{"compound": "CoPt", "space_group": "I41/amd, no. 141", "system": "(110) surface, 9.2 Å slab", "method": "PBEsol", "density of states within about 0.2 eV of the Fermi level [states/eV per atom]": 1.247, "spin polarisation near the Fermi level [%]": -67.13, "largest spin moment on one atom [μB]": 2.069}
{"compound": "TaTe2", "space_group": "R3m, no. 160", "system": "two-dimensional structure, number of layers: 2", "method": "LDA", "density of states within about 0.2 eV of the Fermi level [states/eV per atom]": 0.948}
{"compound": "CaMg2Rh", "space_group": "Pnma, no. 62", "system": "(010) surface, 11.7 Å slab", "method": "optPBE-vdW", "remark": "doubtful", "density of states within about 0.2 eV of the Fermi level [states/eV per atom]": 0.461}
{"compound": "Ni7Al3", "space_group": "C2/m, no. 12", "system": "(010) surface, 5.4 Å slab", "method": "r2SCAN+rVV10", "density of states within about 0.2 eV of the Fermi level [states/eV per atom]": 0.863}
{"compound": "Hf2AlN MAX phase", "space_group": "P63/mmc, no. 194", "system": "(10-10) surface, 13.7 Å slab", "method": "r2SCAN", "density of states within about 0.2 eV of the Fermi level [states/eV per atom]": 0.529}
{"compound": "CoNiSn4", "space_group": "R-3m", "system": "(11-20) surface, 8.7 Å film", "method": "HISS", "remark": "doubtful", "density of states within about 0.2 eV of the Fermi level [states/eV per atom]": 0.390}
{"compound": "GdCrO4", "system": "(110) thin film, thickness ~10 Å, S replacing the outermost O atoms", "method": "r2SCAN", "density of states within about 0.2 eV of the Fermi level [states/eV per atom]": 0.498, "spin polarisation near the Fermi level [%]": 100, "largest spin moment on one atom [μB]": 6.764}
{"compound": "SrZn2Ge2", "space_group": "P4/nmm", "system": "(100) surface, 8.7 Å film", "method": "LDA", "density of states within about 0.2 eV of the Fermi level [states/eV per atom]": 0.332}
{"compound": "SrNi2In2", "system": "(001) thin film, with a thickness of about 10 Å, orientation given in the ordered crystal's own axes", "method": "HSE06", "density of states within about 0.2 eV of the Fermi level [states/eV per atom]": 0.563}
{"compound": "Sn2Ge3C", "space_group": "Imm2, no. 44", "method": "PBEsol", "density of states within about 0.2 eV of the Fermi level [states/eV per atom]": 0.148, "shear modulus (Hill average) [GPa]": 39.83, "Young's modulus (Hill average) [GPa]": 100.3, "Poisson's ratio (Hill average)": 0.259, "longitudinal speed of sound in a polycrystal [km/s]": 4.552, "transverse speed of sound in a polycrystal [km/s]": 2.597}
{"compound": "Pd5Al6", "space_group": "C2/m, no. 12", "system": "(010) surface, 12.6 Å slab", "method": "HSE06", "density of states within about 0.2 eV of the Fermi level [states/eV per atom]": 0.274}
{"compound": "NiAl", "space_group": "P3m1", "method": "r2SCAN", "density of states within about 0.2 eV of the Fermi level [states/eV per atom]": 0.550}
{"compound": "Nb3V4Sn2", "space_group": "P-3m1", "system": "(11-20) surface, 4.5 Å film", "method": "HSE06", "density of states within about 0.2 eV of the Fermi level [states/eV per atom]": 0.732}
{"compound": "Nb2VC2", "system": "(001) thin film, ~11 Å thick, indexed on the ordered crystal's axes, outermost V replaced by Ta", "method": "PBEsol", "density of states within about 0.2 eV of the Fermi level [states/eV per atom]": 0.632}
{"compound": "Nb2W2Mo3", "space_group": "C2/m", "system": "(100) surface, 5.0 Å film", "method": "r2SCAN+SOC", "density of states within about 0.2 eV of the Fermi level [states/eV per atom]": 1.164}
{"compound": "TiWMoAl", "space_group": "F-43m", "system": "(110) surface, 8.8 Å film", "method": "HSE06", "density of states within about 0.2 eV of the Fermi level [states/eV per atom]": 0.396}